Simulation summary

According to r²SCAN, monoclinic MoO6Sm2 (temperature: 300 K) has a frequency below which heat is carried (50%) of 52 cm-1 and a frequency below which heat is carried (90%) of 166 cm-1.